Pd5CuSn4 (P4/mmm) was studied in PET-OMat-S (machine-learned potential) (remark: without LO-TO splitting), where its top optical phonon equals 167 cm-1. AgCd2GaO4 (Fmm2) was studied in SCAN, where its calculated band gap equals 0.00 eV. Within r2SCAN, Al6P2AsSb3 (#156) is found to have a lattice constant a of 4.130 Å, a lattice constant c of 20.48 Å, a density of 3.645 g/cm³ and a mean distance to the nearest neighbour of 2.487 Å. BeCd3TeS3 (#38) was studied in HSE06, where its onset of strong absorption (10 per μm) equals 3.689 eV, its reflectance at 589 nm equals 18.44 %, its refractive index at 589 nm equals 2.505, its extinction coefficient at 589 nm equals 0.018, its refractive index at 193 nm equals 2.655 and its extinction coefficient at 193 nm equals 1.510. MgGeIn2O5 (#156) was studied in r2SCAN+rVV10, where its onset of strong absorption (10 per μm) equals 3.072 eV, its reflectance at 589 nm equals 18.41 %, its refractive index at 589 nm equals 2.494, its extinction coefficient at 589 nm equals 0.143, its refractive index at 193 nm equals 1.813 and its extinction coefficient at 193 nm equals 1.109. Mo4SeTe7 (P3m1) (-3.6% biaxial strain in the (0001) plane, other dimensions held) was studied in GLLB-SC, where its calculated band gap equals 0.61 eV. BaAu2O2 (#141) was studied in r2SCAN, where its volume equals 19.1 Å³/atom. Within LDA, Rb2Na3Br5 (C2/m) (remark: doubtful: it includes the strain energy of another functional's geometry) is found to have an energy of formation of -1.85 eV/atom. Within PBEsol+D3, famatinite Cu3SbS4 (I-42m) (+1% uniaxial strain along [001], other dimensions held) is found to have a density of states within about 0.2 eV of the Fermi level of 0.219 states/eV per atom. Au5Cu3 (#107) was studied in r2SCAN, where its bulk modulus equals 154 GPa. CuIF6 (#148) was studied in PET-MAD-S 1.6 (machine-learned potential), where its volume equals 17.2 Å³/atom. HfPt2Se6 (#12) was studied in r2SCAN+D3(BJ), where its volume equals 23.3 Å³/atom.